First-principles data

crystal	space group	theory	remark	result	observed
La3CuO	Pnma, no. 62	r²SCAN	-	elastic constant C44 20.9 GPa; elastic constant C55 25.1 GPa; elastic constant C66 32.3 GPa	-
VMo2Pd8	C2/m	r²SCAN	-	mean atoms-in-molecules (AIM) basin volume for V 10.2 Å3; mean atoms-in-molecules (AIM) basin volume for Mo 13.7 Å3; mean atoms-in-molecules (AIM) basin volume for Pd 15.7 Å3	-
KNpTaO6	Imma, no. 74	r²SCAN	-	m*_DOS (electrons) 3.9 mₑ; effective density of states for electrons at room temperature 1.9e+20 cm^-3; separation between the lowest conduction band and the next one of the same spin 0.00 eV; hole density-of-states effective mass 39 mₑ; effective density of states at the valence band edge at room temperature 6.1e+21 cm^-3; splitting between the top valence band and the next same-spin band 0.00 eV	-
Sr3MgGa	Cmcm, no. 63	r²SCAN	-	elastic constant C11 41.8 GPa; elastic constant C12 13.7 GPa; elastic constant C13 6.8 GPa; elastic constant C22 31.3 GPa; elastic constant C23 13.3 GPa; elastic constant C33 45.6 GPa	-
BaCaSi	P-62m, no. 189	r²SCAN	-	formation energy from the elements -0.48 eV atom⁻¹	-
AgBiP2S6	P-1, no. 2	r2SCAN+rVV10	-	bulk modulus 28 GPa	-
FeCl4	Cmmm, no. 65	r2SCAN+U+rVV10	-	plasma frequency 1.92 eV; rms electron group velocity at E_F 2.82 ×10⁵ m/s; electrical resistivity times electron MFP 46.7 ×10⁻¹⁶ Ω m²; lowest plasma frequency ω_p 0.41 eV; largest principal plasma frequency 2.88 eV; best-axis ρλ 27.9 ×10⁻¹⁶ Ω m²	-
SrPdZrTe3	P21/m, no. 11	r2SCAN+rVV10	-	imaginary part of the interband dielectric function at 0.5 eV 1.9; imaginary part of the interband dielectric function at 0.75 eV 2.1; imaginary part of the interband dielectric function at 1 eV 3.6; imaginary part of the interband dielectric function at 1.25 eV 5.8; imaginary part of the interband dielectric function at 1.5 eV 5.7; imaginary part of the interband dielectric function at 2 eV 11	-
Ca3Ag6In5	Immm, no. 71	r²SCAN	-	calcium 3d density of states at the Fermi energy per eV per calcium atom 0.38; silver 4d density of states at the Fermi energy per eV per silver atom 0.058; indium 5s density of states at the Fermi energy per eV per indium atom 0.061; indium 5p density of states at the Fermi energy per eV per indium atom 0.62	-
Pt5Cu2Sn	Pbam, no. 55	r²SCAN	-	imaginary part of the interband dielectric function at 0.5 eV 103; imaginary part of the interband dielectric function at 0.75 eV 72; imaginary part of the interband dielectric function at 1 eV 56; imaginary part of the interband dielectric function at 1.25 eV 46; imaginary part of the interband dielectric function at 1.5 eV 35; imaginary part of the interband dielectric function at 2 eV 21	-
AmBrCl2	Pm, no. 6	r2SCAN+rVV10	-	m*_DOS (electrons) 16 mₑ; effective density of states for electrons at room temperature 1.6e+21 cm^-3; separation between the lowest conduction band and the next one of the same spin 0.00 eV; spin splitting between the conduction band edges 2.67 eV; valence-band hole effective mass 7.3 mₑ; hole density-of-states effective mass 5.5 mₑ	-
La2RhPtSi4	Amm2, no. 38	r²SCAN	-	mean atoms-in-molecules (AIM) basin volume for La 21.0 Å3; mean atoms-in-molecules (AIM) basin volume for Rh 18.9 Å3; mean atoms-in-molecules (AIM) basin volume for Pt 22.1 Å3; mean atoms-in-molecules (AIM) basin volume for Si 17.6 Å3	-
Sc4SnBiN2	P-6m2, no. 187	r²SCAN	-	Re ε_r at 633 nm wavelength -1.2; imaginary part of the dielectric function at 633 nm 12	-
Ca5Ge3O	I4/mcm, no. 140	r²SCAN	-	O-site V_zz -0.05 ×10²¹ V/m²; η_Q(O) 0.00; magnitude of the O quadrupole coupling constant 0.031 MHz; highest O NQR frequency 0.009 MHz	-
C8H12ClCu	P-1, no. 2	r2SCAN+rVV10	-	hole effective mass along a direction 16° from [1−10] 15 mₑ; hole effective mass along a direction 15° from [110] 40 mₑ	-
Y2AuB2	Cmmm	r²SCAN	-	computed E_g (with SOC) 0.00 eV	-
NbFePt4	C2/m, no. 12	r²SCAN	-	⟨q_Bader⟩(Nb) 1.61 e; ⟨q_Bader⟩(Fe) 0.77 e; ⟨q_Bader⟩(Pt) -0.59 e	-
ZnTeO4	C2/c, no. 15	r²SCAN	-	effective mass of electrons at an angle of 19° to the crystallographic c axis 0.29 mₑ; m_e* along b 0.33 mₑ; effective mass of electrons at an angle of 19° to the normal of the (100) plane 0.52 mₑ	-
Mg2ZrNi9	R-3m	r²SCAN	-	magnetization M 0.22 Bohr magnetons per atom	-
CrWF6	R-3	r2SCAN+U	-	m*_DOS (electrons) 7.0 mₑ; effective density of states for electrons at room temperature 4.6e+20 cm^-3; separation between the lowest conduction band and the next one of the same spin 0.00 eV; spin splitting between the conduction band edges 0.90 eV; valence-band hole effective mass 7.5 mₑ; hole density-of-states effective mass 6.3 mₑ	-
La2TiZnAs2O2	P-4m2, no. 115	r²SCAN	-	lanthanum 5d density of states at the Fermi energy per eV per lanthanum atom 0.24; lanthanum 4f density of states at the Fermi energy per eV per lanthanum atom 0.070; titanium 3d density of states at the Fermi energy per eV per titanium atom 2.24; zinc 3d density of states at the Fermi energy per eV per zinc atom 0.020; arsenic 4s density of states at the Fermi energy per eV per arsenic atom 0.003; arsenic 4p density of states at the Fermi energy per eV per arsenic atom 0.25	-
SrPbSiS4	P21/m	r2SCAN+rVV10	-	effective mass of holes in the b direction 0.85 mₑ; hole effective mass along a direction 6° from [101] 1.5 mₑ; hole effective mass along a direction 20° from [10−1] 7.0 mₑ	-
NiCu3	Pm-3m	r²SCAN	-	shear elastic modulus 58.4 GPa; Young's modulus (Y) 158 GPa; Poisson's ratio σ 0.35; mass density 9.30 g cm⁻³; bulk modulus B 179 GPa; universal elastic anisotropy index 2.1	-
SbF3	Imm2, no. 44	r2SCAN+rVV10	-	E above hull 7 meV atom⁻¹; cohesive energy 3.87 eV atom⁻¹; mass density 4.84 g cm⁻³; formation energy per atom including spin-orbit coupling -2.491 eV atom⁻¹	SbF3 (Ama2): cohesive energy 3.66 eV per atom (heats of formation), density 4.38 g/cm³ (288 to 298 K), formation enthalpy -217.2 kcal/mol (298 K)
La2CoPdC	P4/mmm, no. 123	r²SCAN	-	formation energy from the elements -0.44 eV atom⁻¹	-
Sr3Pt5Al6	Pmmn, no. 59	r²SCAN	-	cell volume per atom 20.6 Å³ per atom	-
Pt5Ag3	Amm2, no. 38	r²SCAN	-	imaginary part of the interband dielectric function at 0.5 eV 136; imaginary part of the interband dielectric function at 0.75 eV 74; imaginary part of the interband dielectric function at 1 eV 51; imaginary part of the interband dielectric function at 1.25 eV 36; imaginary part of the interband dielectric function at 1.5 eV 27; imaginary part of the interband dielectric function at 2 eV 19	-
Bi2CoO6	P42/mnm, no. 136	HSE06	-	maximum absolute local magnetic moment on Co (atomic-sphere integration) 2.63 μ_B	-
La3YSe4	Cmmm	r2SCAN+rVV10	metallic, and in good metals electrons carry most of the heat	B/G 2.28; P-wave velocity V_P 4.43 km s⁻¹; transverse sound velocity 2.33 km s⁻¹; Debye sound velocity v_D 2.61 km s⁻¹; T_Debye 259 K; minimal lattice thermal conductivity (k_min) 0.56 W/mK	-
Li2MnCrO4	C2/c, no. 15	r2SCAN+U	-	cell volume per atom 8.9 Å³ per atom	-
PtVSe4	Cm, no. 8	r2SCAN+rVV10	-	spontaneous magnetization 0.090 T	-
Ba2Pt4Sn3As	P-4m2, no. 115	r²SCAN	-	mass density 10.4 g cm⁻³	-